Calculated properties

the reaction Ru(CH2CHCHCH2)(PhEt)* → Ru(CH2CHCHCH)(PhEt)* + H* on Ru(10-15) precovered with 11.8 H per nm² (1.69 nm² cell, PhEt: ethylbenzene) was studied in optB88-vdW//rev-vdW-DF2 (remark: the same calculation in rev-vdW-DF2 missed its lab check on clean surfaces' barriers; the barrier may be too low, as DFT didn't follow the whole path), where its transition-state energy relative to the gas-phase reactant equals -2.11 eV.
the reaction Mo(CH2CHCHCH2)3* → Mo(CH2CHCHCH2)2(CH2CHCCH2)* + H* on Mo(110) precovered with 9.1 NH per nm² (1.75 nm² cell) was studied in r²SCAN+rVV10//rev-vdW-DF2 (remark: the same calculation in rev-vdW-DF2 missed its lab check on clean surfaces' barriers; the layer has a lower arrangement that the search missed; any barrier to entering the layer is left out), where its transition-state energy relative to the gas-phase reactant equals -1.22 eV.
Within optB88-vdW//rev-vdW-DF2, the dissociation of adsorbed Rh(CH$_2$CHCH$_2$)$_3$ into adsorbed Rh(CH$_2$CHCH$_2$)$_2$(CH$_2$CHCH) and H on H-precovered Rh(211) (11.2 H atoms per nm²) (periodic surface cell of 1.78 square nanometres) (remark: the same calculation in rev-vdW-DF2 missed its lab check on clean surfaces' barriers; any barrier to entering the layer is left out; only an estimate, as no saddle converged) is found to have a transition-state energy relative to the gas-phase reactant of -1.99 eV.
Within rev-vdW-DF2, bond cleavage in HCHO* yielding CH$_2$* and O* on the (111) facet of Ir after preadsorption of 1.9 C5H4Et per nm² (periodic surface cell of 1.61 square nanometres) (remark: this method missed its lab check on clean surfaces' barriers; any barrier to entering the layer is left out) is found to have a transition-state energy relative to the gas-phase reactant of -0.03 eV.